{"compound": "Sm5MgBi3", "space_group": "P63/mcm", "method": "DFT (PBEsol)", "density [g/cm³]": 9.27, "states at Fermi level [per eV per atom]": 0.98}
{"compound": "tetragonal MnTe", "space_group": "No. 129", "system": "transition: Néel", "experiment": "MnTe (phase not stated): Néel temperature = 307 K (hexagonal layered magnetic-ion lattice)", "method": "PBE force theorem, Monte Carlo", "Néel temperature by the force theorem [K]": 303}
{"compound": "orthorhombic SnLa2Na2Ge", "space_group": "No. 25", "method": "r2SCAN meta-GGA", "formation energy [eV/atom]": -0.59}
{"compound": "AgP2", "space_group": "P21/c", "method": "r2SCAN+rVV10", "shear modulus [GPa]": 30, "Young's modulus [GPa]": 79}